Calculated properties

GaAlPSb (space group Cm, monoclinic), (010) facet, 10.2 Å thick layer by HSE -> calculated smallest valence-to-conduction band gap at the same k-point 1.664 eV
NaSnF2Cl (space group P21/m, monoclinic), neutral Cl-site vacancy (VCl), supercell size: 30 atoms, reference: pure elements by DFT-LDA (remark: doubtful: it includes the strain energy of another functional's geometry) -> E_f 3.69 eV
Y3Ir2NiAl3 (space group P-62m, hexagonal) by OFR2 -> DOS within ~0.2 eV of EF 0.613 states/eV per atom
LaCu3Ga4 (space group P4/mmm, tetragonal), neutral H interstitial defect (H_i), 32-atom supercell by r2SCAN+SOC -> DOS within ~0.4 eV of EF 0.398 states/eV per atom